* Sc₃SbTe₂ (space group C2/m, No. 12), atomic ordering with C2/m symmetry: DFT (PBEsol) DOS near E_F (about ±0.4 eV) 0.602 states/eV per atom, relative energy E_rel (reference: Immm ordering) -0.057 meV/atom
* PbCu₂BeSe₄ (space group Ama2, No. 40), under +4.5% shear between [010] and [001]: DFT (r2SCAN) DOS near E_F (about ±0.4 eV) 0.412 states/eV per atom, ΔE vs. the undeformed cell 3.818 meV/atom, τ 1.108 GPa
* Ga₂AuAgTe₈ (space group P1̄, No. 2): r²SCAN+SOC DOS near E_F (about ±0.4 eV) 0.417 states/eV per atom
* NiPdCaSrAs₄ (space group P1, No. 1), -0.5% strain applied along the [100] axis: DFT (r2SCAN) DOS near E_F (about ±0.4 eV) 0.366 states/eV per atom, ΔE vs. the undeformed cell 0.113 meV/atom, tension-positive uniaxial stress -0.311 GPa
* Au6Mn5 (space group Immm): DFT (r2SCAN) DOS near E_F (about ±0.4 eV) 0.403 states/eV per atom, spin polarization near the Fermi level -0.12 %, maximum site-projected spin moment 4.106 μ_B
* ReW₃S₈ (space group P6̄m2, No. 187), (0001)-plane biaxial strain: +1.5%, cell clamped out of plane: rev-vdW-DF2 DOS near E_F (about ±0.4 eV) 0.300 states/eV per atom, ΔE vs. the undeformed cell 4.970 meV/atom, average in-plane stress (tensile positive) 3.028 GPa
* ordered ScAs₀.₅Sb₀.₅ (space group P4/mmm, No. 123), P2/m-ordered, unlike-pair fraction 67%: DFT (PBEsol) DOS near E_F (about ±0.4 eV) 0.174 states/eV per atom, relative energy E_rel (reference: R3̄m ordering) 50.42 meV/atom
* ordered Hf₀.₂₅Zr₀.₂₅Ti₁.₅Mn (space group I4/mmm, No. 139), under 20 GPa: r²SCAN+rVV10+SOC (remark: doubtful: the average over energy may be far from the value at the Fermi level itself, and can even change the other way) DOS near E_F (about ±0.4 eV) 1.009 states/eV per atom
* AlAgS₂ (space group Amm2, No. 38): WC DOS near E_F (about ±0.4 eV) 0.118 states/eV per atom
* CuRuTaMg (space group P4₂/mmc, No. 131): DFT (PBEsol) DOS near E_F (about ±0.4 eV) 0.646 states/eV per atom, relative energy E_rel (reference: F4̄3m ordering) 6.848 meV/atom
* FeV₃Sc₂ (space group P6₃/mmc, No. 194), in the Sc₂Mn₃Fe lattice: DFT (PBEsol) DOS near E_F (about ±0.4 eV) 1.385 states/eV per atom
* Hf12Te3S (space group P1), +1.2% biaxial strain in the (001) plane: DFT (PBEsol) DOS near E_F (about ±0.4 eV) 0.694 states/eV per atom, ΔE vs. the undeformed cell 4.236 meV/atom, average in-plane stress (tensile positive) 2.709 GPa
* Ga₄V (space group Im3̄m, No. 229): TM DOS near E_F (about ±0.4 eV) 0.759 states/eV per atom, spin polarization near the Fermi level -10.39 %, maximum site-projected spin moment 0.463 μ_B
* AlFe₄VSi₂ (space group R3m, No. 160), -2.4% strain applied along the [0001] axis: v2-sregTM DOS near E_F (about ±0.4 eV) 0.428 states/eV per atom
* Ga₄ZnLiCo₆ (space group I4/mmm, No. 139), biaxial ε_∥ = +1%, (100) plane: DFT (PBEsol) DOS near E_F (about ±0.4 eV) 0.919 states/eV per atom, ΔE vs. the undeformed cell 2.443 meV/atom, average in-plane stress (tensile positive) 3.341 GPa
* In₄SiS₃ (space group Fmmm, No. 69): HISS+SOC DOS near E_F (about ±0.4 eV) 0.207 states/eV per atom
* Ga₆Pt₂Mo₂Nb (space group Cm, No. 8): hybrid DFT (HSE06) DOS near E_F (about ±0.4 eV) 0.333 states/eV per atom
* Ir₂RuWO₈ (space group Cmm2, No. 35): SCAN DOS near E_F (about ±0.4 eV) 0.442 states/eV per atom
* C₆H₁₄AuN₄O₁₂ (space group P1̄, No. 2): DFT (r2SCAN) DOS near E_F (about ±0.4 eV) 0.076 states/eV per atom
* Sn₄AgAu₁₅ (space group P4/mmm, No. 123), in the Pd₁₅AgSn₄ lattice: HISS DOS near E_F (about ±0.4 eV) 0.246 states/eV per atom
* ReMoSe₄ (space group P2₁/m, No. 11): rev-vdW-DF2 DOS near E_F (about ±0.4 eV) 0.344 states/eV per atom
* Sc6ZnS2 (space group P-62m), P-62m order with 0% unlike pairs: DFT (PBEsol) DOS near E_F (about ±0.4 eV) 1.187 states/eV per atom
* ordered SnTaTe₀.₂₅Se₀.₇₅ (space group I4mm, No. 107): DFT (LDA) DOS near E_F (about ±0.4 eV) 0.472 states/eV per atom
* Ti₅ScN₆ (space group C2/m, No. 12), under 2 GPa: mTASK DOS near E_F (about ±0.4 eV) 0.338 states/eV per atom
* ordered Ba₂.₅Sr₀.₅LaZn₄ (space group I4/mmm, No. 139): DFT (PBEsol) (remark: doubtful) DOS near E_F (about ±0.4 eV) 0.817 states/eV per atom
* Sn₃ZrS₅Te₃ (space group P3m1, No. 156), under 1 GPa: TM DOS near E_F (about ±0.4 eV) 0.244 states/eV per atom
* Nb₂BiTe₃ (space group P3̄m1, No. 164), in the BiSb₂Te₃ lattice: DFT (LDA) (remark: doubtful: a control may not isolate what it is meant to, or may not be quite as described) DOS near E_F (about ±0.4 eV) 0.584 states/eV per atom
* Cu4AlInS6 (space group Cm), +2% uniaxial strain along [001]: r²SCAN+SOC DOS near E_F (about ±0.4 eV) 0.530 states/eV per atom
* Sr6CTeCl6 (space group P4/mmm), on the lattice of Ca6CTeCl6: DFT (LDA) DOS near E_F (about ±0.4 eV) 0.250 states/eV per atom
* NiPd₅Ru₆ (space group Immm, No. 71): r²SCAN+rVV10 DOS near E_F (about ±0.4 eV) 1.359 states/eV per atom
* ordered La₄PTe₂Se₀.₅S₀.₅ (space group C2/m, No. 12): r²SCAN+SOC DOS near E_F (about ±0.4 eV) 0.446 states/eV per atom
* InPt₂Zr (space group Fm3̄m, No. 225): r²SCAN+SOC DOS near E_F (about ±0.4 eV) 0.541 states/eV per atom